Simulation summary

Pb2Ru2O5 in P4/mmm by MACE-MPA-0 (machine-learned potential) => mean atomic volume 14 Å³ per atom
ordered Cs0.5Rb0.5PbCl3 in P4/mmm by PBE+D3(BJ) => reciprocal of the direction-averaged inverse hole effective mass 0.184 m_0
GeSnSi4N8 in P1 by vdW-DF-C09 (remark: doubtful: it includes the strain energy of another functional's geometry) => formation energy -0.9 eV atom⁻¹
Fe2CoPtB4 (iron cobalt platinum boride) in Pm by PET-OMat-S (machine-learned potential) => incompressibility 263 GPa
YInAl2N4 (yttrium indium aluminum nitride) in C2/m by DFT (LDA) (remark: doubtful) => reciprocal of the direction-averaged inverse hole effective mass 1.008 m_0
WSSe, two-dimensional (2D) nanosheet by DFT-PBEsol => calculated bandgap 1.7 eV
berlinite-type boron phosphate by DFT (LDA) (remark: without LO-TO splitting) => highest-frequency Γ mode without LO–TO splitting 1276 cm-1
RuNiSi2 (ruthenium nickel silicide) in P21 by MACE-MPA-0 (machine-learned potential) => formation energy -0.6 eV atom⁻¹
Co3Pt2Pd in P4/mmm, -1.6% uniaxial strain along [110] by SevenNet-l3i5 (machine-learned potential) => mean atomic volume 13 Å³ per atom
fluorite-type cobalt disilicide, (001) plane strained biaxially by -2% by DFT (LDA) => ρ_calc 5.256 g/cm³, average nearest-neighbor distance ⟨d_NN⟩ 2.278 angstrom, min. Co–1NN distance 2.278 angstrom, largest Co–ligand distance in the first coordination shell 2.278 angstrom, out-of-plane strain ε_⊥ for the (001) orientation 2.544 % [experiment: unstrained CoSi2 (cubic, Fm-3m): density 4.954 g/cm³]
ordered Ge0.375Si0.625 in P3m1, (0001) plane strained biaxially by -1.5% by GFN1-xTB (tight binding) => E(ε) − E(0) 5.676 meV/atom, mean in-plane stress σ_∥ (positive = tensile) -2.701 GPa
AlTaC2 (aluminum tantalum carbide) in P4/mmm by DFT-PBEsol => mean atomic volume 10 Å³ per atom